{"formula": "diffusion of the interstitial N along the coincidence interface of tetragonal MoSi2(110) with β-Si3N4(0001)", "case": "matched at 3:1 surface cells, rotated by 29.9°, Si3N4 strained by 3.1% and 2.8%", "xc": "DFT-PBEsol", "remark": "the same calculation in r2SCAN missed its lab check; an idealized interface", "point-defect segregation energy from bulk MoSi2 (negative if exothermic) [eV]": -3.92}
{"formula": "diffusion of the interstitial H along the coincidence interface of tetragonal MoSi2(110) with Ta-terminated WC-type TaN(0001)", "case": "matched at 4:9 surface cells, rotated by 0.1°, TaN strained by 2.8% and 2.5%", "xc": "DFT-r2SCAN", "remark": "this method missed its lab check; an idealized interface", "point-defect segregation energy from bulk MoSi2 (negative if exothermic) [eV]": -1.11}
{"formula": "diffusion of the interstitial C along the coincidence interface of tetragonal MoSi2(110) with bcc Ta(110)", "case": "matched at 3:7 surface cells, rotated by 24.7°, Ta strained by 1.4% and -3.1%", "xc": "DFT-PBEsol", "remark": "the same calculation in r2SCAN missed its lab check; an idealized interface; the defect probably lies lower away from the interface", "point-defect segregation energy from bulk MoSi2 (negative if exothermic) [eV]": -4.69}